Calculated properties

With LDA, we obtain for MgCd4Zn3S8 (space group No. 156) a theoretical minimum direct energy gap of 1.192 eV. Calculations on Al2CO (space group No. 166) with PBEsol0 yield a theoretical minimum direct energy gap of 2.419 eV. Calculations on ordered WSe1.25Te0.75 (space group No. 156) (biaxially strained by -1% in the (0001) plane) with rSCAN yield a theoretical minimum direct energy gap of 0.525 eV. Calculations on Sn2ZrPbO6 (space group No. 99) with HSE06 yield a theoretical minimum direct energy gap of 3.323 eV. Calculations on ordered WSe0.25Te1.75 (space group No. 6) (+1.6% [100] uniaxial strain) with rev-vdW-DF2 yield a theoretical minimum direct energy gap of 0.793 eV. With evGW@r2SCAN, we obtain for C4H4O2 (space group No. 4) (biaxially strained by +1% in the (001) plane) a theoretical minimum direct energy gap of 8.028 eV. Calculations on Cs2UO4 (space group No. 65) (+3% [100] uniaxial strain, lateral dimensions fixed) with DD-r2SCANH yield a theoretical minimum direct energy gap of 5.952 eV. With rev-vdW-DF2, we obtain for In2AlGaSe6 (space group No. 160) (-1.5% [11-20] uniaxial strain) a theoretical minimum direct energy gap of 0.423 eV.